Compound	Symmetry	experimental value	Method	Remark	Energy of formation [eV per atom]
MgVO3	Cmcm	-	SOGGA	-	-2.53
YRhH6	R-3m	-	rSCAN	doubtful: it includes the strain energy of another functional's geometry	-0.47
Ca2HgZnS4	R3m	-	LDA	doubtful: it includes the strain energy of another functional's geometry	-1.20
K2HfF4Cl2	C2/m	-	r2SCAN+SOC	-	-3.21
Be4CdZn3Te8	P3m1	-	LDA	doubtful: it includes the strain energy of another functional's geometry	-0.31
YTiAl	P4/nmm	-	HSE06	-	-0.27
Ca2CdAl7	P4mm	-	r2SCAN	-	-0.24
CuPdP	F-43m	-	HSE06	-	-0.27
GaSe	C2/m	GaSe (phase not stated): formation enthalpy -0.759 eV/atom (298 K, combustion calorimetry)	HSE06+D3(BJ)	-	-0.66
La2Zn2AsP	C2/m	-	HSE06	-	-0.98
HfTiTa4	F-43m	-	HSE06	-	0.24
MgCd4Se5	I-4	-	HSE06	-	-0.90
YLi5F8	I-4m2	-	SevenNet-l3i5 (machine-learned potential)	-	-3.27
CdGeN2	R-3m	-	RPA@r2SCAN	-	0.74
HgSc4As4S	R3m	-	MACE-MPA-0 (machine-learned potential)	-	-0.77
PdAg4Sn	C2/m	-	HSE06	-	-0.14
ZrPtIn5	P4/mmm	-	HSE06	doubtful: it includes the strain energy of another functional's geometry	-0.38
CoWP2	P63/mmc	-	HSE06	-	-0.48
MnCoSe2	P-4m2	-	r2SCAN+rVV10	doubtful: it relaxed to a cell whose proportions differ from the given one's by over 8%	-0.38
YInS3	Pnma	-	optB88-vdW	doubtful: it includes the strain energy of another functional's geometry	-1.48
CaSrSTe	R3m	-	PET-MAD-S 1.6 (machine-learned potential)	-	-2.21
Nb2RhSi2	P4/mbm	-	OFR2	doubtful: it includes the strain energy of another functional's geometry	-0.68
ZrAl2Si	I4/mmm	-	r2SCAN	-	-0.48
AlNbO4	Cmmm	-	MACE-MPA-0+D3(BJ) (machine-learned potential)	-	-2.90
VWAgPt	Pmmm	-	HSE06	-	0.21
MoPt4	I4/m	-	vdW-DF2	-	-0.23
BiTeF	P3m1	-	PBEsol+D3(BJ)	doubtful: it relaxed to a cell whose proportions differ from the given one's by over 8%	-1.12
CdPbF6	R-3	-	HSE06	doubtful: it relaxed to a cell whose proportions differ from the given one's by over 8%	-2.12
Al3As2Sb	Pmn21	-	PBEsol	-	-0.31
Ti3GeO8	Pmmm	-	PBEsol	-	-2.77
LaLu3O4F4	Imm2	-	PBEsol	-	-3.51
K2AlF5	P4/mmm	-	PET-MAD-S 1.6 (machine-learned potential)	-	-3.55